Calculated properties

We ran PBE on a two-dimensional (2D) nanosheet of monoclinic FeMnCl4 (space group C2/m) (2-layer slab) and found that its DOS(E_F) is 0.942 states/eV per atom, its spin polarisation in the vicinity of the Fermi level is -100 % and its largest single-site spin moment (m_max) is 4.385 μ_B.
We ran PBE on monoclinic SnTiSe4 (space group P2/m) and found that its DOS(E_F) is 0.287 states/eV per atom.
We ran PW91 on orthorhombic ordered MnGa0.5Al0.5(1 1 0) (space group Pmmm) (13.0 Å thick film) (remark: doubtful) and found that its DOS(E_F) is 0.636 states/eV per atom and its spin polarisation in the vicinity of the Fermi level is -46.56 %.
When orthorhombic NiPtGeSi(0 1 0) (space group Pmc2_1) (17.9 Å thick film) is calculated with r²SCAN, the DOS(E_F) is 0.437 states/eV per atom.
We ran LDA on orthorhombic AlNi2As (space group Pmn2_1) and found that its DOS(E_F) is 0.308 states/eV per atom.
We ran PBEsol on orthorhombic Al4CuAu(1 1 0) (space group Cmme) (6.6 Å thick film) (remark: doubtful) and found that its DOS(E_F) is 0.292 states/eV per atom.
When cubic TlAgTiMg(1 1 0) (space group F-43m) (12.0 Å thick film) is calculated with PBE, the DOS(E_F) is 0.800 states/eV per atom.
We ran RPBE on the (311) surface of Co (space group Fm-3m) (13.8 Å film) (remark: doubtful) and found that its DOS(E_F) is 1.131 states/eV per atom.
We ran LDA (VWN) on a two-dimensional (2D) nanosheet of tetragonal InP (space group P4/nmm) (4-layer slab) (remark: doubtful) and found that its DOS(E_F) is 0.249 states/eV per atom.
We ran r²SCAN on tetragonal MnCoFe2(1 1 0) (space group P4/mmm) (5.9 Å thick film) and found that its DOS(E_F) is 0.774 states/eV per atom, its spin polarisation in the vicinity of the Fermi level is -55.04 % and its largest single-site spin moment (m_max) is 3.607 μ_B.
When rhombohedral TiPS3 (space group R-3) is calculated with r²SCAN, the DOS(E_F) is 0.252 states/eV per atom.
When trigonal Co2Mn(0001) (space group P-3m1) (6.0 Å thick film) is calculated with PBEsol (remark: doubtful), the DOS(E_F) is 1.513 states/eV per atom.
When a slab cut parallel to the (110) plane of GeSe2 (slab thickness of about 7 Å) is calculated with LDA (remark: doubtful), the DOS(E_F) is 0.363 states/eV per atom.
We ran LDA on monoclinic PdCoSi2(0 0 1) (space group P2_1) (4.6 Å thick film) and found that its DOS(E_F) is 0.342 states/eV per atom.
We ran PBE on the (001) surface of fcc Fe (space group Fm-3m) (14.0 Å film) (remark: not the ground state; doubtful) and found that its DOS(E_F) is 1.154 states/eV per atom and its spin polarisation in the vicinity of the Fermi level is -13.09 %.
We ran PBEsol on trigonal Al2YSi2(11-20) (space group P-3m1) (6.3 Å thick film) and found that its DOS(E_F) is 0.318 states/eV per atom.